1. Y4Zr3O12 (P-1), (01-1) surface, ending in 2 O over O: r²SCAN γ_surf 1.1 J/m2
2. 4H-SiC (P63mc), O on C's site next to S on C's site: r²SCAN (remark: O_C–S_C(+4) may not be converged) lowest energy found at a separation of 4.35 Å relative to the nearest-neighbor pair (charge state +4) -0.50 eV, lowest energy found at a separation of 4.36 Å relative to the nearest-neighbor pair (charge state +4) -0.48 eV
3. ferroelectric orthorhombic hafnium(IV) oxide, lead atom occupying a hafnium lattice site: r2SCAN with HSE06 band edges ZPL (h⁺ capture at q = -1) 3.08 eV, lattice relaxation energy for hole capture by the -1 charge state 1.00 eV, avg. phonon energy (h⁺ capture at q = -1) 62 meV, HR factor S, lower limit (h⁺ capture, charge state -1) 16.1, classical hole capture barrier from the configuration coordinate diagram (initial charge -1) 1.09 eV, E_em (radiative h⁺ capture, initial charge -1) 2.09 eV
4. hexagonal Laves phase ScRu2, (0001)-oriented surface, top layer half a layer of Ru, then Sc: r²SCAN work function Φ 2.9 eV